First-principles data

Mn$_{3}$LaSi$_{2}$ (C2/m)
functional: r2SCAN meta-GGA
logarithmic volume derivative of the magnetic moment: 0.79
bulk modulus (K): 79.4 GPa

Ba2Zn(BO3)2 (C2/m)
functional: r2SCAN meta-GGA
E$_{g}$ (r2SCAN, no SOC): 4.52 eV

CaFe3N3 (P21/m)
functional: r2SCAN meta-GGA
theoretical bandgap energy: 0.3 eV

PbCdC$_{2}$O$_{6}$ (R$\bar{3}$)
functional: r2SCAN meta-GGA
electron density-of-states effective mass: 0.68 mₑ
conduction band effective density of states N$_{c}$ at 300 K: 1.4e+19 per cm³
ΔE to next CB: 1.22 eV
effective mass of a hole (m*$_{h}$): 2.5 mₑ
effective hole mass for density of states calculations: 11 mₑ
VB effective density of states at 300 K: 8.8e+20 per cm³

Sc2Co5SnB2 (P4/mbm)
functional: r2SCAN meta-GGA
per-atom electron population of the occupied Sn(5p) states: 3.0
Sn 5p-band center vs. E$_{F}$ (occupied states): -4.12 eV
per-atom electron population of the occupied B(2p) states: 2.7
B 2p-band center vs. E$_{F}$ (occupied states): -4.16 eV

AcSr$_{2}$TlS$_{4}$ (P2/m)
functional: r2SCAN+rVV10
electron effective mass m*: 0.54 mₑ

NbMo2O6 (P42nm)
functional: r2SCAN+U
electron density-of-states effective mass: 2.8 mₑ
conduction band effective density of states N$_{c}$ at 300 K: 1.1e+20 per cm³
energy offset of the next same-spin conduction band: 0.64 eV
effective mass of a hole (m*$_{h}$): 2.7 mₑ
effective hole mass for density of states calculations: 6.0 mₑ
VB effective density of states at 300 K: 3.7e+20 per cm³

GaCuIrFe (F$\bar{4}$3m)
functional: r2SCAN meta-GGA
D(E$_{F}$) with spin-orbit interaction: 0.46 per eV per atom

CsRuP$_{2}$O$_{8}$ (P$\bar{3}$), Ru-99 Mossbauer data
functional: r2SCAN meta-GGA
Ru isomer shift δ (vs. Ru metal): -0.01 mm/s
eQV_zz(Ru): -0.09 mm/s
V$_{zz}$ at the Ru nucleus: -1.21 ×10²¹ V/m²
η$_{Q}$(Ru): 0.56

La$_{2}$Cs$_{2}$Te$_{3}$S (P3m1)
functional: r2SCAN+rVV10 shifted to the HSE06 gap
long-wavelength limit of the optical refractive index n$_{∞}$: 2.37
electronic dielectric constant: 5.62
real part of the complex refractive index at 589 nm: 2.62
long-wavelength birefringence: 0.090
birefringence Δn at 589 nm: 0.170
direct absorption edge (α = 1 μm⁻¹): 2.64 eV

YNi5B2 (Immm)
functional: r2SCAN meta-GGA
spectral width of the indefinite-permittivity range: 0.00 eV
interband ε$_{2}$ averaged over 800–2500 nm: 43

Zr2MoFe3 (R-3m)
functional: r2SCAN meta-GGA
partial DOS of Zr 4d states at E$_{F}$ per eV and Zr atom: 0.86
partial DOS of Mo 4d states at E$_{F}$ per eV and Mo atom: 0.63
partial DOS of Fe 3d states at E$_{F}$ per eV and Fe atom: 0.49

Zn$_{3}$Pt$_{2}$NiY$_{3}$ (P$\bar{6}$2m)
functional: r2SCAN meta-GGA
bare intraband plasma frequency ħω_p: 4.00 eV
lowest principal unscreened plasma frequency: 3.23 eV
lowest plasmon energy: 13.53 eV
plasmonic quality factor −ε$_{1}$/ε$_{2}$ at 633 nm: 0.01
α$_{s}$ (opaque sample): 38 %
visible light transmission (VLT) through a 10 nm film: 26 %

PrFeSb3 (Pbcm)
functional: r2SCAN meta-GGA
per-atom electron population of the occupied Pr(5d) states: 2.3
Pr 5d-band center vs. E$_{F}$ (occupied states): -2.62 eV
per-atom electron population of the occupied Fe(3d) states: 6.8
Fe 3d-band center vs. E$_{F}$ (occupied states): -2.66 eV
per-atom electron population of the occupied Sb(5s) states: 1.7
Sb 5s-band center vs. E$_{F}$ (occupied states): -9.45 eV

OsAg$_{3}$I$_{2}$Br$_{6}$ (C2/m)
functional: r2SCAN+rVV10
per-atom electron population of the occupied Br(4p) states: 5.3
Br 4p-band center vs. E$_{F}$ (occupied states): -3.13 eV

Ir$_{4}$ScB (P6/mmm)
functional: r2SCAN meta-GGA
interband part of Im ε(ω) at a photon energy of 0.5 eV: 86
interband part of Im ε(ω) at a photon energy of 0.75 eV: 62
interband part of Im ε(ω) at a photon energy of 1 eV: 54
interband part of Im ε(ω) at a photon energy of 1.25 eV: 51
interband part of Im ε(ω) at a photon energy of 1.5 eV: 43
interband part of Im ε(ω) at a photon energy of 2 eV: 29

Sn$_{2}$Ag$_{5}$Mg$_{2}$ (Amm2)
functional: r2SCAN meta-GGA
average atomic basin volume of magnesium from Bader analysis: 7.3 Å³
average atomic basin volume of silver from Bader analysis: 22.0 Å³
average atomic basin volume of tin from Bader analysis: 27.9 Å³

Sr5Si6 (Cmmm)
functional: r2SCAN meta-GGA
volume: 26 Å³ per atom

Cr$_{5}$O$_{12}$ (Pbcn)
functional: r2SCAN+U
electron effective mass m*: 9.60 mₑ

PbWF5 (C2/c)
functional: r2SCAN+U
volume: 18 Å³ per atom

In$_{4}$Ag$_{2}$Sc$_{3}$ (C2/m)
functional: r2SCAN meta-GGA
maximum ρλ over the transport axes: 21.0 ×10⁻¹⁶ Ω m²
spin polarization of the current: -6 %

Cu2NiSnS4 (P1)
functional: r2SCAN meta-GGA
elastic constant C$_{24}$: -1.2 GPa
elastic constant C$_{25}$: -1.3 GPa
elastic constant C$_{26}$: 0.8 GPa
elastic constant C$_{34}$: -0.6 GPa
elastic constant C$_{35}$: -1.0 GPa
elastic constant C$_{36}$: 1.8 GPa

rubidium dihydrogen orthophosphate (RbH$_{2}$PO$_{4}$) (I$\bar{4}$2d)
functional: r2SCAN shifted to the HSE06 gap
long-wavelength limit of the optical refractive index n$_{∞}$: 1.52
electronic dielectric constant: 2.32
real part of the complex refractive index at 589 nm: 1.53
long-wavelength birefringence: 0.041
birefringence Δn at 589 nm: 0.041
Abbe number: 86
measured: refractive index = 1.5434 (at 300 nm, in the basal plane)

Al$_{2}$GaIr$_{2}$NiZr$_{3}$ (Amm2)
functional: r2SCAN meta-GGA
average atomic basin volume of zirconium from Bader analysis: 13.4 Å³
average atomic basin volume of nickel from Bader analysis: 21.7 Å³
average atomic basin volume of iridium from Bader analysis: 27.2 Å³
average atomic basin volume of gallium from Bader analysis: 16.2 Å³
average atomic basin volume of aluminum from Bader analysis: 9.2 Å³